First-principles data

CdZn3Se4 in R3m, +1.2% biaxial strain in the (11-20) plane / r2SCAN / atomic volume 24.5 A^3/atom